First-principles data

Task: estimate the SevenNet-l3i5 (machine-learned potential) result for the (001) surface of BaIr4Si4 (I4/m) (8.2 Å film).
Answer: specific surface energy 1.2 J/m2

Q: What does HSE06 give for the neutral point defect V_{Te} (next to 2 Be and 2 Cd) in orthorhombic Cd₄BeTe₅ (Imm2) (30-atom cell)?
A: The calculated widest DOS gap near the Fermi level E_F is 1.955 eV and the calculated electronic gap between occupied and empty levels is 1.955 eV.

Q: What does PBEsol give for the trigonal FeBa₃Sb₂O₆(10-10) surface (P-3m1) (15.0 Å film) (remark: not the ground state)?
A: The WF is 3.1 eV.

Q: What does vdW-DF2 give for the point defect Cu_{Hg} (next to 1 Se and 3 Te) in orthorhombic Hg₃CdSeTe₃ (Amm2) (1 in 12) (remark: doubtful: it includes the strain energy of another functional's geometry)?
A: The substitutional energy is 0.6 eV.